NiFe3(221) (P4/mmm) / r2SCAN / surface energy per unit area 2.55 J/m²